Simulation summary

Mo₂Te₃Se (No. 187), v_Mo⁰
functional: r²SCAN+rVV10
change of the net moment by a vacancy: 1.53 μB

Ru₃WSi₂ (No. 123), v_W⁰
functional: r2SCAN
change of the net moment by a vacancy: 0.00 μB

Rh₅WTi₆ (No. 65), v_Ti⁰
functional: r2SCAN
change of the net moment by a vacancy: 0.00 μB

CdSnAsP (I212121), neutral Cd vacancy
functional: r²SCAN+rVV10
change of the net moment by a vacancy: 0.00 μB

Rb2RuONBr5 (Pnma), neutral Ru vacancy
functional: r²SCAN+rVV10
change of the net moment by a vacancy: 0.00 μB

TiHfN₂ (No. 123), v_N⁰
functional: r2SCAN
change of the net moment by a vacancy: 0.00 μB

CaHf15O31 (P1), neutral O vacancy
functional: r2SCAN
change of the net moment by a vacancy: 0.00 μB

Sc3Hf2N4 (C2/m), neutral N vacancy
functional: r2SCAN
change of the net moment by a vacancy: 0.00 μB

Zn₄Rh₂Li₃ (No. 164), v_Zn⁰
functional: r2SCAN
change of the net moment by a vacancy: 0.00 μB

Cd₂OS (No. 122), v_Cd⁰
functional: r2SCAN
change of the net moment by a vacancy: 0.00 μB

VSbO₅ (No. 15), Va_V⁰
functional: r²SCAN+U
change of the net moment by a vacancy: 1 μB

Ni₂CdTeO₆ (No. 146), v_O⁰
functional: r2SCAN
change of the net moment by a vacancy: 0.00 μB

Ga₂CoFe₅ (No. 55), v_Fe⁰
functional: r2SCAN
change of the net moment by a vacancy: -2.42 μB

TiLaN₂ (No. 59), v_N⁰
functional: r2SCAN
change of the net moment by a vacancy: 0.00 μB

PtLaCa (No. 62), v_La⁰
functional: r2SCAN
change of the net moment by a vacancy: 0.00 μB

Mg2Ag5Al (Pbam), neutral Mg vacancy
functional: r2SCAN
change of the net moment by a vacancy: 0.00 μB